Ir(acac)(CO)₂* → Ir(CO)₂* + acac* on Ir(111) with 15.5 Zn per nm² preadsorbed, 1.61 nm² cell, acac: acetylacetonate by RPBE//rev-vdW-DF2 (remark: DFT didn't follow the whole path) => energy of the transition state relative to the gas-phase reactant 2.05 eV